According to r²SCAN+rVV10, niobium pentoxide (C2) has a net spin moment of 0.00 μB/atom. At the r²SCAN+D4 level, AlBS3 (P-31m) shows a net spin moment of 0.00 μB/atom. According to phonons at Γ and the response to a field (r²SCAN+rVV10), InGa₂AsP₂ (Imm2) (temperature: 300, carriers: holes, doping: 19) has a static dielectric constant εs (AMSET input) of 12.6 and an effective polar phonon energy of 40 meV. According to DFT (r2SCAN), Y₅GaGe₂ (Cmcm) has a formation energy per atom of -0.82 eV/atom. According to r²SCAN+rVV10, CaCuSbH (P4/nmm) has a formation energy per atom of -0.53 eV/atom. According to DFT (r2SCAN), cesium hexafluorobismuthate (R3̄) (remark: without LO-TO splitting) has a highest-frequency Γ mode without LO–TO splitting of 548 cm⁻¹. According to DFT (r2SCAN), WC-type hafnium monosulfide has a formation energy per atom of -1.71 eV/atom. According to r²SCAN, of the electrons alone, at long wavelengths, perovskite BiRhO₃ has a refraction index of 3.464 and a refractive index anisotropy (Δn) of 0.281. According to DFT (r2SCAN), LiSbS2 (Fdd2) has an ε∞ (r2SCAN) of 14.37. At the r²SCAN+rVV10 level, SnCl₃ (R3) shows a net spin moment of 0.00 μB/atom. According to DFT (r2SCAN), CeGaSbO₆ (P312) has a volume of 12.5 Å³ per atom. At the r²SCAN+rVV10 level, SrCuSbF (P4/nmm) shows a volume of 20.3 Å³ per atom. According to r²SCAN with spin-orbit coupling, AgSiF₅ (I4̄) has a VBM spin splitting (r2SCAN) of 0.000 meV, a r2SCAN spin splitting at the conduction band minimum of 0.000 meV, a CBM Rashba splitting parameter calculated with r²SCAN of 0.00 eV Å and a valence-band-edge valley splitting calculated with r²SCAN of 0.000 meV. At the r²SCAN+rVV10, for the best-conducting or the mean polarisation level, Y₂B₃C₂ (Cmmm) (remark: above a zero of ε1 at 2.00 eV that is too damped to count) shows an energy of the lowest-lying plasmon mode for the most conducting or the mean polarization of 15.91 eV. According to DFT (r2SCAN), Ti₂H₅ (R3̄m) has a formation energy per atom of -0.37 eV/atom. According to r²SCAN+rVV10, LiSn (Pm3̄m) has a net spin moment of 0.00 μB/atom. According to r²SCAN+rVV10, BaV2O6 (C2/m) has a ρ of 4.91 g/cm3, an energy relative to competing phases of 45 meV/atom and a cohesive energy of 6.07 eV/atom. At the PBE0 level, double perovskite La₂MgSnO₆ shows a DFT-PBE0 energy gap Eg of 6.52 eV. According to r²SCAN+rVV10, AgPbCl₃ (R3c) has a volume of 27.1 Å³ per atom. According to DFT (r2SCAN), Li₂Zn₃H (P3̄m1) has a net spin moment of 0.00 μB/atom. According to hybrid DFT (HSE06), CaMnAs2 (Imm2) has a calculated band gap of 0.26 eV. According to r²SCAN, for the best-conducting or the mean polarisation, Sc₂PtAu (P4/mmm) (remark: above a zero of ε1 at 2.40 eV that is too damped to count) has an energy of the lowest-lying plasmon mode for the most conducting or the mean polarization of 12.43 eV. At the a learned potential, on a structure that the potential relaxed and DFT didn't level, V₅BeB₃P₃ (P3m1) shows a mean atomic volume of the structure optimised with a machine-learned potential and not with DFT of 10.64 Å³ per atom, a formation energy from a machine-learning potential on its own relaxed structure without DFT relaxation of -0.722 eV/atom and a ML-potential decomposition energy (negative if stable, structure relaxed by the potential and not by DFT) of 46 meV/atom. According to DFT (r2SCAN), Cu₂OF₃ (R3̄) has a ρ of 5.18 g/cm3 and a cohesive energy of 3.59 eV/atom. According to isotropic Eliashberg theory in PBEsol, BiPtS (P2₁3) has a Tc (isotropic Migdal–Eliashberg) of 1.7 K. At the hybrid DFT (HSE06) level, LiHgB₃O₆ (P2₁/c) shows an εs of 4.9. According to r²SCAN+rVV10, Ba₂HfSe₂S₂ (I4/mmm) has a ρ of 5.62 g/cm3 and a cohesive energy of 5.46 eV/atom. According to DFT (LDA), LuTa3C3N (P4/nmm) has a ρ of 14.34 g/cm3 and a density of states at the Fermi energy of 0.26 per eV per atom. According to r²SCAN+U, jimboite (manganese orthoborate) has an electron band mass of 0.48 m_e. At the BSE on r²SCAN level, HOF (P2₁2₁2₁) shows an O K-edge XLD of 19.165 Mb and a BSE core-exciton binding energy of the first O K-edge peak of 7.7 eV. At the DFT (r2SCAN) level, TlSe-type TlInS2 (I4/mcm) shows an electron band mass of 0.41 m_e. At the DFT (r2SCAN) level, B11 TiCu shows a r2SCAN square-wire resistivity ρ (w = 8 nm, T = 300 K) of 27.5 μΩ-cm.